Computed values

Compound  Space group  Case  Method  Remark  Result  measured
VNbC2  I41/amd  -  BEEF-vdW  -  enthalpy of formation -0.5 eV per atom  -
KHI2  I4/mcm  +3% biaxial strain in the (001) plane, other dimensions held  HSE06 hybrid DFT  -  computed bandgap 4.6 eV  -
AsIn4N2P  I-4, No. 82  (001) in-plane biaxial strain of +1.5%  r2SCAN meta-GGA  -  volume 21 Å^3/atom  -
ordered Hf0.5Zr0.5S0.75Se1.25  P3m1, No. 156  (0001) in-plane biaxial strain of +3%  rVV10  -  volume 26 Å^3/atom  -
Ca2CdSi  Fm-3m  -  PET-OMAD-S (machine-learned potential)  -  enthalpy of formation -0.4 eV per atom  -
Fe2RhTa  I4/mmm, No. 139  -  HSEsol  doubtful: it relaxed to a cell whose proportions differ from the given one's by over 8%  computed bandgap 0.0 eV  -
wurtzite cadmium sulfide  -  -  HSE06 hybrid DFT  -  computed bandgap 2.2 eV  band gap 2.41 eV (wurtzite, direct)
NaAgO2  C2/c  -  r2SCAN meta-GGA  -  crystallographic density Dx 4.562 g/cm^3; average distance from each atom to its closest neighbor 2.092 Å; unit-cell parameter a 6.222 Å; cell parameter along the b axis 7.082 Å; c-axis length 5.745 Å; conventional-cell β 110.5 deg  -
O5Pt2SSi2  Cm, No. 8  -  r2SCAN+rVV10  -  crystallographic density Dx 6.535 g/cm^3; average distance from each atom to its closest neighbor 1.781 Å; unit-cell parameter a 11.95 Å; cell parameter along the b axis 3.076 Å; c-axis length 8.285 Å; conventional-cell β 111.2 deg  -
Au3PSSe3  Cm  -  r2SCAN meta-GGA  -  average distance from the Au site to its 4 nearest neighbors 2.653 Å  -
As2Be2Mg  P-3m1, No. 164  -  B1WC  -  computed bandgap 1.2 eV  -
Hf2S3Se3Zr  P3m1, No. 156  at 2 gigapascals  r2SCAN+D3(BJ)  -  volume 23 Å^3/atom  -